Calculated properties

DFT (r2SCAN) run on ZnInGaO4 (R3m), aluminum interstitial, ordered model, charge +3 finished: on-site IFC of Al (softest axis) = 12.2 eV/Å², intermediate principal value of the onsite force-constant tensor Φ_ii of the aluminum atom = 20.0 eV/Å², on-site IFC of Al (stiffest axis) = 32.1 eV/Å²